Simulation summary

At the r²SCAN+rVV10 level, MgAl2Se4(0001) covered by GaSe(0001) [P63/mmc] shows a work per unit area to separate the interface into two free surfaces of 0.24 J/m2, a shortest distance across the interface of 3.93 Å and an interface dipole (ID) of 0.02 eV.

At the r²SCAN+rVV10 level, 2L-Bi3Se4 (remark: this method failed a lab check: work of separation) shows an energy per unit area required to separate the layers of 0.312 J/m2.

At the r²SCAN+rVV10 level, TiO2(110) [P42/mnm] covered by Al4C3(0001) shows a work per unit area to separate the interface into two free surfaces of 0.94 J/m2, a shortest distance across the interface of 1.91 Å and an interface dipole (ID) of -0.90 eV.

According to r²SCAN+rVV10, Ba(110) on Pd2Si(11−21) (Fe2P structure) (remark: this method failed its lab check) has a reversible work per unit area to separate the interface into two free surfaces of 2.07 J/m2, an effective work of adhesion min(W_sep, 2γ_metal) of 0.80 J/m2 and a Young contact angle θY of 0 degrees.

According to r²SCAN+rVV10, P6/mmm YCu5(10-10) on Pnma Cs2S(101) (remark: this method failed a lab check: work of separation) has a work per unit area to separate the interface into two free surfaces of 0.76 J/m2.

According to r²SCAN+rVV10, TiSe2(0001) covered by Ti3InN(100) has a work per unit area to separate the interface into two free surfaces of 1.67 J/m2, a shortest distance across the interface of 2.54 Å and a work function of Ti3InN minus that of TiSe2 of -1.77 eV.

At the r²SCAN+rVV10 level, AlO2H(100) covered by LaCuOS(001) shows a work per unit area to separate the interface into two free surfaces of 0.60 J/m2, a shortest distance across the interface of 2.14 Å and an interface dipole (ID) of 0.96 eV.

According to r²SCAN+rVV10, Pnma Nb2C(100) on Pnma Ni2Si(001) has a work per unit area to separate the interface into two free surfaces of 4.56 J/m2, a shortest distance across the interface of 1.97 Å and a work function of Nb2C minus that of Ni2Si of -1.26 eV.

At the r²SCAN+rVV10 level, ZrGeO4(112) covered by cubic HfO2(111) shows a work per unit area to separate the interface into two free surfaces of 2.86 J/m2, a shortest distance across the interface of 1.80 Å and an interface dipole (ID) of -0.24 eV.

According to r²SCAN+rVV10, Pa-3 PtP2(110) on F-43m InSb(110) has a work per unit area to separate the interface into two free surfaces of 1.25 J/m2, a shortest distance across the interface of 2.53 Å and an interface dipole (ID) of 0.96 eV.

At the r²SCAN+rVV10 level, BeSe(100) covered by Ga2AsP(001) [zincblende (100)] shows a work per unit area to separate the interface into two free surfaces of 0.70 J/m2, a shortest distance across the interface of 2.10 Å and an interface dipole (ID) of -0.46 eV.

According to r²SCAN+rVV10, Cu3Au(111) deposited on ZrO2(210) (polar orthorhombic hafnia type) (remark: this method failed a lab check: a work of adhesion's change between two substrates) has a reversible work per unit area to separate the interface into two free surfaces of 1.04 J/m2, an effective work of adhesion min(W_sep, 2γ_metal) of 1.04 J/m2 and a Young contact angle θY of 111 degrees.